DFT results

Q: What does DFT (r2SCAN) give for Ba1 O3 Pd1 (No. 186)?
A: The nearest neighbours (Pd–O) is 2.01 Å and the nearest neighbours (Ba–O) is 2.79 Å.

Task: estimate the DFT (r2SCAN) result for ordered Sr0.5Ca0.5ZnF4 (No. 82).
Answer: nearest neighbours (Zn–F) 1.92 Å, nearest neighbours (Ca–F) 2.35 Å and nearest neighbours (Sr–F) 2.45 Å

Q: What does r2SCAN+rVV10 give for Au1 In1 Te2 (No. 2)?
A: The nearest neighbours (Au–Te) is 2.63 Å and the nearest neighbours (In–Te) is 2.80 Å.

Q: What does r2SCAN+U give for B4 Fe3 Gd1 O12 (No. 155)?
A: The nearest neighbours (B–O) is 1.37 Å, the nearest neighbours (Fe–O) is 1.98 Å and the nearest neighbours (Gd–O) is 2.37 Å.